First-principles data

At the r²SCAN level, Ni5Ge3 (space group C2/c) shows a frequency shift per unit pressure of the highest Gamma-point phonon of 3.28 cm⁻¹ per GPa, a Grüneisen parameter γ of the highest Γ-point mode of 1.84, a Raman pressure coefficient ∂ω/∂p (highest-frequency Raman line) of 3.28 cm⁻¹ per GPa, a min. mode Gruneisen parameter at Γ (wavenumbers over 50 cm⁻¹) of 1.35, a bulk modulus under hydrostatic pressure of 177 GPa and a highest zone-centre vibrational wavenumber excluding the longitudinal-optical (LO) shift of 315 cm-1. According to r²SCAN, CrHf2Ge2TaN8 (space group P2221) has a frequency shift per unit pressure of the highest Gamma-point phonon of 5.28 cm⁻¹ per GPa, a Grüneisen parameter γ of the highest Γ-point mode of 1.56, a Raman pressure coefficient ∂ω/∂p (highest-frequency Raman line) of 5.28 cm⁻¹ per GPa, a min. mode Gruneisen parameter at Γ (wavenumbers over 50 cm⁻¹) of 0.41, a bulk modulus under hydrostatic pressure of 237 GPa and a highest zone-centre vibrational wavenumber excluding the longitudinal-optical (LO) shift of 803 cm-1. According to r²SCAN, W5Si3 (space group I4/mcm) has a frequency shift per unit pressure of the highest Gamma-point phonon of 3.25 cm⁻¹ per GPa, a Grüneisen parameter γ of the highest Γ-point mode of 1.79, a Raman pressure coefficient ∂ω/∂p (highest-frequency Raman line) of 3.25 cm⁻¹ per GPa, a min. mode Gruneisen parameter at Γ (wavenumbers over 50 cm⁻¹) of 0.55, a bulk modulus under hydrostatic pressure of 270 GPa and a highest zone-centre vibrational wavenumber excluding the longitudinal-optical (LO) shift of 490 cm-1. According to r²SCAN+U, NiMn(BO$_3$)$_2$ (space group R$\bar{3}$) has a frequency shift per unit pressure of the highest Gamma-point phonon of 4.10 cm⁻¹ per GPa, a Grüneisen parameter γ of the highest Γ-point mode of 0.58, a Raman pressure coefficient ∂ω/∂p (highest-frequency Raman line) of 4.10 cm⁻¹ per GPa, a min. mode Gruneisen parameter at Γ (wavenumbers over 50 cm⁻¹) of 0.01, a bulk modulus under hydrostatic pressure of 177 GPa and a highest zone-centre vibrational wavenumber excluding the longitudinal-optical (LO) shift of 1252 cm-1. According to r²SCAN, YBO$_3$ (space group R$\bar{3}$c) has a frequency shift per unit pressure of the highest Gamma-point phonon of 5.29 cm⁻¹ per GPa, a Grüneisen parameter γ of the highest Γ-point mode of 0.61, a dω/dP of the highest-frequency Raman mode of 5.29 cm⁻¹ per GPa, a min. mode Gruneisen parameter at Γ (wavenumbers over 50 cm⁻¹) of -4.58, a bulk modulus under hydrostatic pressure of 143 GPa and a highest zone-centre vibrational wavenumber excluding the longitudinal-optical (LO) shift of 1242 cm-1. According to r²SCAN, Rh$_4$BeSi$_2$ (space group Pnma) has a frequency shift per unit pressure of the highest Gamma-point phonon of 3.21 cm⁻¹ per GPa, a Grüneisen parameter γ of the highest Γ-point mode of 1.67, a Raman pressure coefficient ∂ω/∂p (highest-frequency Raman line) of 3.22 cm⁻¹ per GPa, a min. mode Gruneisen parameter at Γ (wavenumbers over 50 cm⁻¹) of 1.16, a bulk modulus under hydrostatic pressure of 230 GPa and a highest zone-centre vibrational wavenumber excluding the longitudinal-optical (LO) shift of 441 cm-1. According to r²SCAN, TaSi (space group Pnma) has a frequency shift per unit pressure of the highest Gamma-point phonon of 4.07 cm⁻¹ per GPa, a Grüneisen parameter γ of the highest Γ-point mode of 1.89, a Raman pressure coefficient ∂ω/∂p (highest-frequency Raman line) of 4.07 cm⁻¹ per GPa, a min. mode Gruneisen parameter at Γ (wavenumbers over 50 cm⁻¹) of 1.30, a bulk modulus under hydrostatic pressure of 210 GPa and a highest zone-centre vibrational wavenumber excluding the longitudinal-optical (LO) shift of 452 cm-1. According to r²SCAN, FeB-type TiSi has a frequency shift per unit pressure of the highest Gamma-point phonon of 4.92 cm⁻¹ per GPa, a Grüneisen parameter γ of the highest Γ-point mode of 1.63, a Raman pressure coefficient ∂ω/∂p (highest-frequency Raman line) of 4.92 cm⁻¹ per GPa, a min. mode Gruneisen parameter at Γ (wavenumbers over 50 cm⁻¹) of 1.04, a bulk modulus under hydrostatic pressure of 154 GPa and a highest zone-centre vibrational wavenumber excluding the longitudinal-optical (LO) shift of 465 cm-1. At the r²SCAN level, BeAlRhSe$_4$ (space group Imma) shows a frequency shift per unit pressure of the highest Gamma-point phonon of 9.49 cm⁻¹ per GPa, a Grüneisen parameter γ of the highest Γ-point mode of 1.84, a Raman pressure coefficient ∂ω/∂p (highest-frequency Raman line) of 9.49 cm⁻¹ per GPa, a min. mode Gruneisen parameter at Γ (wavenumbers over 50 cm⁻¹) of -0.32, a bulk modulus under hydrostatic pressure of 88 GPa and a highest zone-centre vibrational wavenumber excluding the longitudinal-optical (LO) shift of 453 cm-1. At the r²SCAN level, CaBeGe (space group P4/nmm) shows a frequency shift per unit pressure of the highest Gamma-point phonon of 6.80 cm⁻¹ per GPa, a Grüneisen parameter γ of the highest Γ-point mode of 0.85, a Raman pressure coefficient ∂ω/∂p (highest-frequency Raman line) of 6.77 cm⁻¹ per GPa, a min. mode Gruneisen parameter at Γ (wavenumbers over 50 cm⁻¹) of 0.85, a bulk modulus under hydrostatic pressure of 60 GPa and a highest zone-centre vibrational wavenumber excluding the longitudinal-optical (LO) shift of 481 cm-1. At the r²SCAN level, K$_2$SiS$_4$ (space group P$\bar{1}$) shows a frequency shift per unit pressure of the highest Gamma-point phonon of 5.58 cm⁻¹ per GPa, a Grüneisen parameter γ of the highest Γ-point mode of 0.16, a Raman pressure coefficient ∂ω/∂p (highest-frequency Raman line) of 5.58 cm⁻¹ per GPa, a min. mode Gruneisen parameter at Γ (wavenumbers over 50 cm⁻¹) of 0.08, a bulk modulus under hydrostatic pressure of 18 GPa and a highest zone-centre vibrational wavenumber excluding the longitudinal-optical (LO) shift of 632 cm-1. At the r²SCAN+U level, Ca$_3$Cr$_2$Si$_3$O$_{12}$ (space group Ia$\bar{3}$d) shows a frequency shift per unit pressure of the highest Gamma-point phonon of 4.82 cm⁻¹ per GPa, a Grüneisen parameter γ of the highest Γ-point mode of 0.78, a Raman pressure coefficient ∂ω/∂p (highest-frequency Raman line) of 4.82 cm⁻¹ per GPa, a min. mode Gruneisen parameter at Γ (wavenumbers over 50 cm⁻¹) of 0.44, a bulk modulus under hydrostatic pressure of 161 GPa and a highest zone-centre vibrational wavenumber excluding the longitudinal-optical (LO) shift of 1002 cm-1.